{"compound": "amorphous 3:1:2 indium-gallium-zinc oxide", "system": "H atom (neighbours In at 1.83 Å (which has 4 O), Zn at 1.99 Å (4 O); nearest O at 2.49 and 2.53 Å) at an O vacancy with one H 2.8 Å away (charge -1; as H on metal; the missing O was bonded to 1 In, 1 Ga and 2 Zn; the metals nearest to the vacant site are Ga at 1.5 Å, In at 1.8 Å, Zn at 2.7 Å, Zn at 2.9 Å and Zn at 3.0 Å)", "method": "HSE06 on r2SCAN geometries", "remark": "such values missed their lab check, which had only other elements; a learned potential made the glass; it may ionize in a larger cell; metals trap two of the electrons, and in HSE06 such forms are almost never as stable as charge +1", "²H quadrupolar coupling constant (C_Q) [MHz]": 0.041, "asymmetry parameter of the nuclear quadrupole interaction": 0.52}
{"compound": "amorphous 1:4:1 indium-gallium-zinc oxide", "system": "H atom (of a hydroxyl; nearest O at 1.022 and 1.52 Å; its O has Ga at 1.91 Å (which has 5 O), In at 2.22 Å (5 O), Ga at 2.30 Å (5 O)) at interstitial H (charge +1; as a hydroxyl; nearest metals Ga at 2.3 Å, In at 2.5 Å, In at 2.5 Å, Ga at 2.6 Å and Ga at 2.8 Å)", "method": "HSE06 on r2SCAN geometries", "remark": "such values missed their lab check, which had only other elements; a learned potential made the glass", "²H quadrupolar coupling constant (C_Q) [MHz]": 0.142, "asymmetry parameter of the nuclear quadrupole interaction": 0.13}
{"compound": "amorphous ternary oxide containing indium and zinc in a mole ratio of 1 to 3", "system": "H atom (neighbours In at 1.73 Å (which has 5 O), Zn at 1.73 Å (3 O); nearest O at 2.23 and 2.53 Å) at an O vacancy with one H 3.4 Å away (charge -1; as H on metal; the missing O was bonded to 3 In and 1 Zn; the metals nearest to the vacant site are In at 1.7 Å, Zn at 2.0 Å, Zn at 2.2 Å, Zn at 2.7 Å and Zn at 3.0 Å)", "method": "DFT (r2SCAN)", "remark": "such values missed their lab check, which had only other elements; a learned potential made the glass; it may ionize in a larger cell; metals trap two of the electrons, and in HSE06 such forms are almost never as stable as charge +1", "²H quadrupolar coupling constant (C_Q) [MHz]": 0.082, "asymmetry parameter of the nuclear quadrupole interaction": 0.19}
{"compound": "amorphous ternary oxide containing indium and zinc in a mole ratio of 5 to 1", "system": "H atom (neighbours In at 1.81 Å (which has 4 O), In at 2.09 Å (5 O); nearest O at 2.42 and 2.65 Å) at an O vacancy holding two H (charge +2; as one H on metal and a hydroxyl; the missing O was bonded to 3 In; nearest metals In at 1.9 Å, In at 2.2 Å, In at 2.7 Å, In at 3.1 Å and In at 3.3 Å)", "method": "LAK on r2SCAN geometries", "remark": "such values missed their lab check, which had only other elements; a learned potential made the glass", "²H quadrupolar coupling constant (C_Q) [MHz]": 0.051, "asymmetry parameter of the nuclear quadrupole interaction": 0.25}
{"compound": "amorphous ternary oxide containing gallium and zinc in a mole ratio of 1 to 1", "system": "H atom (neighbours Ga at 1.55 Å (which has 4 O), Zn at 2.11 Å (4 O); nearest O at 2.31 and 2.49 Å) at interstitial H (charge -1; as H on metal; nearest metals Ga at 1.5 Å, Zn at 2.1 Å, Ga at 2.7 Å, Zn at 2.9 Å and Ga at 3.1 Å)", "method": "LAK on r2SCAN geometries", "remark": "such values missed their lab check, which had only other elements; a learned potential made the glass; usually not the lowest form at this charge", "²H quadrupolar coupling constant (C_Q) [MHz]": 0.089, "asymmetry parameter of the nuclear quadrupole interaction": 0.05}
{"compound": "amorphous 3:2:1 indium-gallium-zinc oxide", "system": "H atom (of a hydroxyl; nearest O at 0.987 and 1.75 Å; its O has Ga at 1.93 Å (which has 5 O), In at 2.23 Å (6 O)) at interstitial H (charge +1; as a hydroxyl; nearest metals Ga at 2.4 Å, In at 2.6 Å, Ga at 2.7 Å, Ga at 3.1 Å and Ga at 3.2 Å)", "method": "HSE06 on r2SCAN geometries", "remark": "such values missed their lab check, which had only other elements; a learned potential made the glass; includes a lasting rearrangement of the glass", "²H quadrupolar coupling constant (C_Q) [MHz]": 0.226, "asymmetry parameter of the nuclear quadrupole interaction": 0.10}
{"compound": "amorphous ternary oxide containing indium and zinc in a mole ratio of 2 to 1", "system": "H atom (neighbours In at 1.86 Å (which has 5 O), Zn at 2.21 Å (4 O); nearest O at 2.61 and 2.83 Å) at an O vacancy holding two H (charge +2; as one H on metal and a hydroxyl; the missing O was bonded to 2 In and 2 Zn; nearest metals Zn at 2.2 Å, In at 2.2 Å, Zn at 2.3 Å, In at 2.6 Å and In at 2.9 Å)", "method": "HSE06 on r2SCAN geometries", "remark": "such values missed their lab check, which had only other elements; a learned potential made the glass; includes a lasting rearrangement of the glass", "²H quadrupolar coupling constant (C_Q) [MHz]": 0.041, "asymmetry parameter of the nuclear quadrupole interaction": 0.04}
{"compound": "amorphous 10:1:1 indium-gallium-zinc oxide", "system": "H atom (of a hydroxyl; nearest O at 0.966 and 2.52 Å; its O has In at 2.14 Å (which has 5 O), In at 2.17 Å (6 O)) at interstitial H (charge +1; as a hydroxyl; nearest metals In at 2.8 Å, Zn at 2.8 Å, In at 2.9 Å, Ga at 3.4 Å and In at 3.7 Å)", "method": "LAK on r2SCAN geometries", "remark": "such values missed their lab check, which had only other elements; a learned potential made the glass; includes a lasting rearrangement of the glass", "²H quadrupolar coupling constant (C_Q) [MHz]": 0.301, "asymmetry parameter of the nuclear quadrupole interaction": 0.07}